First-principles data

According to r2SCAN ΔSCF, the Cl-H pair (Cl_C–H_i) in 4H-SiC (P6_3mc, #186) (4H polytype, charge +2, on the C site with 4 Si at 1.89 Å, atom: Cl with 4 Si at 2.25 to 2.49 Å, part of the defect) (remark: such values missed their lab check, which had only other elements) has a Cl 2p core-level binding energy shift relative to substitutional Cl on the C site in charge state +3 of -0.67 eV, an initial-state contribution to the Cl 2p core-level shift relative to substitutional Cl on the C site in charge state +3 of -0.71 eV and a final-state component of the Cl 2p CLS (vs. Cl_C with q = +3) of 0.04 eV.

At the HSE06 ΔSCF on r2SCAN geometries level, Cl on O's site next to Cl on O's site in alpha-Al2O3 (R-3c) (charge 0, atom: Cl with 3 Al at 2.12 to 2.30 Å, 1 Cl at 2.66 Å and 4 O at 2.67 to 2.72 Å, part of the defect) (remark: such values missed their lab check, which had only other elements) shows a Cl 2p core-level binding energy shift relative to substitutional Cl on the O site in charge state +1 of -1.11 eV.